With HISS, we obtain for C on O's site near the interface of amorphous SiO2 on amorphous InGaZnO4 (2.2 Å into the amorphous InGaZnO4 from interface 2) (remark: one site in one model; a metastable level in HSE06; includes a wider rearrangement of the stack; an unsure charge correction; the same calculation in HSE06 missed its lab check) an E(+3/+2) − EV, with EV of amorphous InGaZnO₄ of 1.67 eV.
With TASK, we obtain for interstitial O near the interface of amorphous Al2O3 on amorphous InGaZnO4 (4.4 Å into the amorphous InGaZnO4 from interface 1, bonded to 2 O at charge +2, bonded to 2 Ga + 1 Zn at charge -2) (remark: one site in one model; one charge is only metastable; the glass itself may hold the carrier; includes a wider rearrangement of the stack; its depth differs with its charge; the same calculation in HSE06 missed its lab check) an E(+2/+1) − EV, with EV of amorphous InGaZnO₄ of -0.16 eV.